First-principles data

At the r²SCAN+rVV10//rev-vdW-DF2 level, solid Mg(tmeda)(hfac)2 (molecular crystal, space group C2/c, 2 formula units per primitive cell) (remark: the same calculation in rev-vdW-DF2 missed its lab check on differences between like compounds) shows an enthalpy change on sublimation at 298 K of 135.0 kJ mol⁻¹.
At the TASK level, the (V_O + H) complex near the interface of a Hf0.5Zr0.5O2/SiO2 stack on a Si(001) substrate (0.1 Å into the amorphous SiO2 from interface 2, the first interface of SiO2 with Hf0.5Zr0.5O2) (remark: one site in one model; one charge is only metastable; the passivant doesn't stay bonded at the defect; its depth differs with its charge; the same calculation in HSE06 missed its lab check) shows a Fermi energy relative to the Si VBM at which charge states +3 and +1 are equally stable of -0.95 eV and a Fermi energy relative to the Si VBM at which charge states +2 and +1 are equally stable of -2.15 eV.
According to r2SCAN meta-GGA, an O atom (bonded to 2 In and 1 Zn; 3.57 Å from the defect) at an O vacancy holding two H (charge +2; as one H on metal and a hydroxyl; the missing O was bonded to 2 In and 1 Ga; nearest metals Ga at 1.7 Å, In at 2.3 Å, In at 2.9 Å, In at 3.3 Å and Zn at 3.4 Å) in amorphous 3:1:1 indium-gallium-zinc oxide (remark: not checked against measurements; a learned potential made the glass; includes a lasting rearrangement of the glass; without the cell's charged background, about 0.2 eV higher per unit of positive charge; with the core hole its sign may differ) has an O 1s binding energy shift without final-state effects, relative to the O average in the defect-free film of 0.07 eV and an O 1s binding energy shift in the initial-state approximation, relative to the same atom without the defect of 0.21 eV.
According to r2SCAN meta-GGA, an O atom (bonded to 3 Ga; 3.58 Å from the defect) at interstitial H (charge +1; as a hydroxyl; nearest metals Ga at 2.4 Å, Ga at 2.5 Å, Ga at 2.9 Å, In at 3.0 Å and Ga at 3.1 Å) in amorphous In-Ga-O with In:Ga = 1:5 (remark: such values missed their lab check; a learned potential made the glass; includes a lasting rearrangement of the glass) has a ¹⁷O quadrupole coupling constant (C_Q) of 4.38 MHz and a quadrupolar asymmetry of 0.54.
According to HSE06 ΔSCF on r²SCAN+rVV10 geometries, a C atom (in C4H11O2Si; bonded to 3 H and C; one of 2 alike) of the adsorbed product of the step O-Si(OEt)3* → O-SiH(OEt)2* + MeCH=O (earlier: Si(OEt)4 binds at O-H and loses OEt as EtOH) on α-cristobalite SiO2(101) surface with 4.9 single silanol groups per nm² (coverage 0.61 per nm²) (remark: not checked against measurements; the product may have lower forms) has a core-level C 1s binding-energy shift relative to C bonded to 3 H and C in gaseous Si(OEt)4 of 0.14 eV.
At the r²SCAN+rVV10//rev-vdW-DF2 level, the reaction TiCpCl3* → TiCpCl2* + Cl* on Si-terminated C54-TiSi2(111) precovered with 3.7 N(CH3)2 per nm² (1.36 nm² cell) (remark: the same calculation in rev-vdW-DF2 missed its lab check on clean surfaces' barriers; the layer rearranges into a higher form than its reference, and a lower one may exist; it binds differently on the clean surface) shows an ETS(covered) − ETS(clean), both relative to the gas phase of 0.65 eV.
According to PBE0-D3(BJ)/SMD//B3LYP-D4, the Si-N cleavage reaction in the SiN_x wet etch by aqueous HF (model cluster Si(OH)3-NHSiH3) (1 further explicit water, etchant at 1 mol/L, associative path) (remark: this method missed its lab check; the change with temperature is unreliable; ωB97M-V's Si-N barriers are far below those from measured etch rates) has a base-10 logarithm of the per-bond Eyring rate in s⁻¹ at 80 °C and an etchant concentration of 1 mol L⁻¹ of 2.1.
According to harmonic transition-state theory on rev-vdW-DF2, the reaction Al(hfac)I2* → AlI2* + hfac* on Al/Cu-terminated θ-CuAl2(101) (hfac: hexafluoroacetylacetonate) (remark: this method missed its lab check on barriers; DFT didn't follow the whole path) has a log10 of the forward rate coefficient in s⁻¹ at 200 °C of 6.8, a log10 of the forward rate coefficient in s⁻¹ at 300 °C of 7.9, a log10 of the forward rate coefficient in s⁻¹ at 400 °C of 8.7 and a log10 of the reactive sticking coefficient at 300 °C of 0.0.
At the optB88-vdW//rev-vdW-DF2 level, SiCl4 adsorbed on Ni-terminated δ-Ni2Si(100) (axes b < a < c) precovered with 5.7 CO per nm² (1.05 nm² cell) (remark: the same calculation in rev-vdW-DF2 missed its lab check on clean surfaces) shows an adsorption energy ΔE_ads (exothermic negative) of -0.69 eV.
At the r²SCAN on HSE06 geometries level, a silicon–zirconium defect pair (Si_Hf–Zr_Hf) in m-HfO2 (charge +1, spin 1/2, about C1 symmetry, nucleus: Hf with 7 O at 2.02 to 2.27 Å, 2.15 Å from the atom with the most spin) shows a Voronoi atomic spin population ρ of -0.003 electrons.
According to LAK on r²SCAN geometries, an O atom (bonded to 4 In; 2.98 Å from the defect) at interstitial H (charge -1; as H on metal; nearest metals In at 1.8 Å, In at 2.1 Å, In at 2.8 Å, In at 3.1 Å and In at 3.2 Å) in amorphous In-Zn oxide (In:Zn = 5:1) (remark: such values missed their lab check; a learned potential made the glass; usually not the lowest form at this charge) has a ¹⁷O quadrupole coupling constant (C_Q) of 1.67 MHz.
At the rev-vdW-DF2 level, an ordered monolayer of the thiol C11H22S (R-SH → RS* + ½ H2, R = undec-10-enyl) on bare Al(111) (3.63 molecules per nm², 1 per cell) (remark: this kind of calculation missed its lab check) shows a monolayer height, measured from the uncoated surface's highest atom to the molecules' highest atom with H omitted of 11.0 Å.
At the HISS level, interstitial Cu in α-Al2O3 (space group R-3c) (net spin 1 μB at charge 0 and 0 μB at charge -1, in a metastable form at charge -1) (remark: one charge is never the lowest (negative U); this method missed its lab check) shows an ε(0/-) − Ev of 8.22 eV and an Ec − ε(0/-) of 1.22 eV.
According to rev-vdW-DF2, the band of the Si-Cl stretch of Cl bonded to Si (one mode per cell) at the reacting site before the step Cl* + H* → HCl(g) (with both atoms from the first of two neighbouring top atoms that aren't dimerised (SiH-Cl and GeH-H); each site atom also has an outer H) on Si(001)-(2×1) slab with the remaining surface sites passivated by hydrogen (2.4 nm² cell) has a d_avg of the bonds involved in the stretching mode of 2.091 Å.
At the TASK on r²SCAN geometries level, InGaZnO4:Br (R3m, 2.78% substitution on the O site, [Br] = 1.4×10²¹ cm⁻³) (crystal with Ga and Zn in separate layers, periodic array of neutral dopants, site beside 1 Ga and 3 Zn, at the undoped r2SCAN lattice, site symmetry m, no spin-orbit coupling) (remark: not checked against measurements) shows an electron Fermi energy (EF − Ec) with the donors replaced by host atoms and their electrons compensated by jellium of 1.262 eV.
At the r²SCAN ΔSCF level, a tungsten–vacancy defect pair (W_Hf–v_Zr) in hafnium zirconium oxide (HfZrO4) (space group Pc, monoclinic) (polar orthorhombic phase, Hf and Zr in alternate (001) planes, charge 0, atom: W with 7 O at 1.77 to 2.21 Å, part of the defect) (remark: such values missed their lab check, which had only other elements) shows a W 4f BE shift referenced to the tungsten-on-hafnium defect with charge +2 of -0.46 eV, an initial-state component of the W 4f XPS chemical shift, referenced to tungsten substituting for hafnium in the +2 charge state of -0.52 eV and a W 4f XPS shift due to final-state effects (referenced to tungsten substituting for hafnium in the +2 charge state) of 0.06 eV.
At the HISS level, chlorine substituting for oxygen in amorphous gallium zinc oxide with Ga:Zn = 5:1 (at an O site originally bonded to Ga at 1.84 Å, Ga at 1.92 Å, Ga at 1.96 Å) (remark: a learned potential made the glass; not checked against measurements; one site in one model; one of its charges may have a lower form) shows an Ec − ε(+/-) of -0.14 eV.
According to r²SCAN + harmonic transition-state theory, an O vacancy near the interface of Al2SiO5 on GaN(0001) (3.0 Å into the amorphous Al2SiO5 from interface 1, the Ga face, (0001), of GaN against Al2SiO5, total charge +1, reaction: H in the O vacancy → the vacancy + H on a nearby anion) (remark: one path at one site in one model; the products have a lower arrangement; only H's modes are counted; no tunnelling; not checked against measurements) has a KIE (kH/kD) of the reverse reaction at 125 °C of 4.5 and a KIE (kH/kD) of the reverse reaction at 400 °C of 2.6.
At the r2SCAN meta-GGA level, amorphous Cu50Ta50 with one added Pd atom (relaxed from the largest voids, mean over sites) (remark: this method missed its lab check; a learned potential made the glass; single hops understate the barrier to diffusion) shows a single-hop diffusion barrier, easiest hop of 1.36 eV.
At the r²SCAN on r²SCAN+rVV10 geometries level, an O atom (in ClO2W; bonded to W, and to Cu of the surface; one of 2 alike) of reacted WO2Cl2 (split into ClO2W (on Cu) and Cl (on Cu)) on pristine Cu(111) (coverage 1.14 per nm²) (remark: other products may be lower) shows a Bader effective charge of oxygen in the ground state of -0.93 e, a Bader charge of O with the core hole (hole charge included) of -0.65 e and an extra electrons in the adsorbate's Bader volumes with the core hole relative to the ground state (overestimate of charge transfer) of 0.85.
According to PBEsol on HSE06 geometries, an iron–lithium defect pair (Fe_Ga–Li_Ga) in gallium nitride (GaN) (charge -1, spin 3, about Cs symmetry, nucleus: Ga with 4 N at 1.94 to 1.95 Å, 3.21 Å from the atom with the most spin, mean of 2 alike) (remark: a state with opposed spins is lower; not HSE06's ground state; not a gapped ground state in this method; the isotropic part lacks core polarization) has an A_iso(⁶⁹Ga) of 9.14 MHz and a dipolar hyperfine coupling T(⁶⁹Ga) (A∥ = A_iso + 2T) of 0.82 MHz.
At the PBEsol on r²SCAN geometries level, a gold-for-silicon substitution (Au_Si) in nickel silicide (Ni3Si) (space group Pm-3m, cubic) (remark: not checked against measurements) shows a solution energy of Au relative to bulk Au and bulk Si of 3.29 eV.
According to RPBE//rev-vdW-DF2, the surface reaction Ta(CH3O)(NH2)* → Ta(NH2)* + CH3O* on the N termination of ε-phase TaN(10-11) (remark: this method puts whole depositions too far uphill) has an energy change of the surface reaction, each species adsorbed on its own of 0.60 eV.
According to r²SCAN+rVV10, a ferroelectric Pca2_1 HfO2(001) film sandwiched between Mo(110) electrodes under short-circuit conditions (8 cation planes thick, bcc Mo strained to fit the film, abrupt single-domain model, polarization counted from cubic fluorite, with 1 O added for each outermost cation at its top interface, polarized toward the top interface, at the interface that the polarization points toward) (remark: not checked against measurements) has an areal number density of film O to electrode Mo contacts of 31.8 per nm², a length of the shortest contact between oxygen in the film and molybdenum in the electrode of 2.05 Å, an average length of interfacial contacts between O atoms of the film and Mo atoms of the electrode of 2.22 Å, an areal number density of film Hf to electrode Mo contacts of 28.0 per nm², a length of the shortest contact between hafnium in the film and molybdenum in the electrode of 2.94 Å and an average length of interfacial contacts between Hf atoms of the film and Mo atoms of the electrode of 3.38 Å.